TlRuTeO6 (P312) / r2SCAN meta-GGA / ab-plane hole mass 3.1 m_e / hole effective mass along the c axis 1.2 m_e